Calculated properties

| Compound | Symmetry | Theory | Maximum longitudinal piezoelectric stress coefficient [C/m²] | Maximum longitudinal piezoelectric strain coefficient [pC/N] | max. piezo charge constant d (shear mode) [pC/N] | Unsigned hydrostatic piezo coefficient dh [pC/N] | Largest longitudinal piezoelectric voltage constant [mV m/N] | max. coupling kt² [%] |
|---|---|---|---|---|---|---|---|---|
| KBePO₄ | Pna2₁ | r²SCAN | 0.27 | 3.5 | 6.9 | 1.1 | 61.7 | 0.9 |
| chalcopyrite BeGeAs₂ | - | r²SCAN | 0.17 | 1.2 | 2.1 | 0.0 | 10.9 | 0.2 |
| CdSnAsP | I2₁2₁2₁ | r2SCAN+rVV10 and r2SCAN | 0.06 | 0.8 | 2.1 | 0.0 | 6.0 | 0.0 |
| GeSe | R3m | r²SCAN | 1.85 | 122 | 143 | 72.5 | 290 | 38.9 |
| Cu₂S | P4₃2₁2 | r²SCAN | 0.00 | 0.0 | 1.7 | 0.0 | 0.0 | 0.0 |
| ScZrTaO6 | P42nm | r²SCAN | 0.20 | 0.6 | 1.1 | 0.9 | 1.9 | 0.0 |
| InAl₃As₄ | P4̄3m | r²SCAN | 0.07 | 0.7 | 1.2 | 0.0 | 7.0 | 0.0 |
| SrPdRhO₆ | P312 | r2SCAN and HSE06 | 0.13 | 2.3 | 6.6 | 0.0 | 12.2 | 0.0 |
| VRhSn | F-43m | r²SCAN | 1.92 | 18.9 | 32.8 | 0.0 | 42.3 | 3.9 |
| La₃AgGeS₇ | P6₃ | r²SCAN | 0.57 | 10.4 | 14.0 | 1.5 | 67.2 | 2.0 |
| CrTaNbO₆ | P4₂nm | PBEsol+U | 0.42 | 1.8 | 2.0 | 0.2 | 8.0 | 0.2 |
| CoIn₂GeO₆ | R3 | r2SCAN+U and HSE06 | 1.94 | 8.6 | 6.9 | 8.5 | 54.6 | 10.5 |
| MgMn₃Te₄ | P4̄m2 | r2SCAN+rVV10 and PBEsol+U | 0.08 | 2.4 | 5.1 | 0.0 | 31.8 | 0.1 |
| CuPt-ordered GaAlAs₂ | - | r²SCAN | 0.18 | 1.5 | 2.7 | 0.0 | 14.6 | 0.2 |
| Cd₃Zn₂TeSe₄ | Imm2 | r2SCAN+rVV10 and r2SCAN | 0.15 | 2.8 | 5.4 | 0.6 | 30.6 | 0.3 |
| CuMg₂GaSe₄ | I4̄2m | r²SCAN | 0.16 | 2.7 | 5.7 | 0.0 | 35.6 | 0.3 |
| ZnBeTe₂ | R3m | r2SCAN+rVV10 and r2SCAN | 0.16 | 2.0 | 3.6 | 0.1 | 23.6 | 0.3 |
| cubic GaSb | - | r2SCAN+rVV10 and r2SCAN | 0.26 | 2.9 | 5.1 | 0.0 | 20.2 | 0.4 |
| Fe₃(SO₄)₂(OH)₅·2H₂O | P1 | r2SCAN+U+rVV10 and HSE06 | 0.52 | 10.1 | 13.4 | 7.9 | 135 | 6.4 |
| ZnCo₃F₈ | C222 | r2SCAN+U and HSE06 | 0.03 | 0.7 | 1.8 | 0.0 | 17.6 | 0.0 |
| Cu2GaAlSe4 | I-42m | r²SCAN | 0.02 | 0.2 | 0.6 | 0.0 | 2.0 | 0.0 |
| Sb₅O₆(PO₄) | P2₁2₁2₁ | r²SCAN | 0.15 | 4.4 | 20.1 | 0.0 | 24.5 | 0.2 |
| CaMnSiO₄(OH) | P2₁2₁2₁ | r2SCAN+U and HSE06 | 0.05 | 0.5 | 1.8 | 0.0 | 5.6 | 0.0 |
| Zn2MoO4(TeO3) | P21 | r²SCAN | 0.38 | 6.8 | 14.0 | 2.3 | 74.9 | 1.3 |
| Ca4BiAsO | I4mm | r²SCAN | 0.69 | 9.0 | 8.5 | 5.3 | 66.0 | 4.1 |
| MgGa₂Te₄ | I4̄ | r2SCAN+rVV10 and r2SCAN | 0.10 | 2.1 | 5.2 | 0.0 | 22.9 | 0.2 |
| half-Heusler NbCoGe | - | r²SCAN | 0.62 | 2.9 | 5.0 | 0.0 | 10.2 | 0.4 |
| LaMoO₄Br | Pc | r²SCAN | 1.29 | 19.3 | 23.1 | 2.6 | 143 | 11.5 |
| La3Gd5O12 | I212121 | r2SCAN and HSE06 | 0.02 | 0.2 | 0.4 | 0.0 | 1.1 | 0.0 |
| Ca₃Cr₂O₈ | C2 | r2SCAN+U and HSE06 | 0.83 | 12.1 | 22.6 | 1.3 | 52.7 | 2.1 |
| 15R-ZnS | - | r²SCAN | 0.17 | 1.8 | 3.4 | 0.5 | 23.3 | 0.2 |
| BaIrSbO₆ | P312 | r2SCAN and HSE06 | 0.15 | 2.1 | 4.7 | 0.0 | 18.8 | 0.1 |